ωB97X-D3(BJ) predicts that gaseous NHEt (name: ethylaminyl radical) has a sum of Hirshfeld atomic charges in the CH3 group of 0.01 e, a sum of Hirshfeld atomic charges in the CH2 group of 0.06 e, a sum of Hirshfeld atomic charges in the NH group of -0.07 e, a CH3 group Hirshfeld spin population of 0.01, a CH2 group Hirshfeld spin population of 0.14 and a NH group Hirshfeld spin population of 0.85.

r2SCAN+rVV10 gives 6-atom Au cluster on the Ag(111) surface (unreacted on the surface) (remark: this method missed its lab check; a larger cell may hold a lower, longer shape) an energy of the heaped or upright form less the flat-lying form of 0.40 eV.

ωB97M-V//ωB97X-D3(BJ) gives the gas-phase reaction AlCl2(OSiH3)⁻ → AlCl2⁻ + SiH3O (remark: not checked against measurements) a dissociation energy at 0 K of 4.30 eV.

DFT (r2SCAN) gives an O atom (neighbours Zn at 2.03 Å (which has 4 O), In at 2.09 Å (5 O), In at 2.23 Å (6 O); 2.93 Å from the defect) at an O vacancy (charge +1; the missing O was bonded to 3 In; nearest metals In at 1.9 Å, In at 2.1 Å, In at 2.7 Å, Zn at 3.0 Å and Zn at 3.3 Å) in a-In-Zn-O (cation ratio In:Zn = 1:1) (remark: not checked against measurements; a learned potential made the glass; this form is never the stable one in HSE06) a ¹⁷O Fermi contact term of -33.2 MHz, a principal ¹⁷O HFCC (smallest in magnitude) of -20.2 MHz, a ¹⁷O hyperfine coupling A_yy (intermediate-magnitude principal value) of -20.4 MHz and a ¹⁷O HFC tensor principal value of greatest magnitude of -59.1 MHz.

scalar-relativistic Hartree-Fock predicts that an isolated system of one neutral arsenic atom and one neutral iodine atom (state: lowest found, energy reference: free atoms) (remark: not checked against measurements) has a two-body interaction energy at 2.2 Å separation of -0.028 eV and a two-body interaction energy at 2.4 Å separation of -0.846 eV.

r2SCAN+rVV10 gives Lu,Ta-codoped polar orthorhombic HfO2 (Pca2₁) with 12.5% Lu and 12.5% Ta on the cation sites (zero stress, one Hf24Lu4Ta4O64 special quasirandom structure (SQS)) an ECN of O of 3.3 and a d_mean(O), bond length of 2.124 Å.

B2GP-PLYP-D3(BJ)//ωB97X-D3(BJ) gives the gas-phase dissociative ionization e⁻ + CF3CHFCHF2 → CF3CHFCHF⁺ + F + 2 e⁻ (parent molecule: 1,1,1,2,3,3-hexafluoropropane) (remark: this method's mean absolute error is over its lab check's limit) a thermodynamic threshold energy at 0 K of 13.91 eV.

RPBE//r2SCAN+rVV10 predicts that the reaction GaCH3(g) → GaCH3* (adsorption of a growth species) on clean GaAs(110) (1.35 nm² cell) (remark: not checked against measurements) has an adsorption energy E_ads (negative if bound) of -1.17 eV.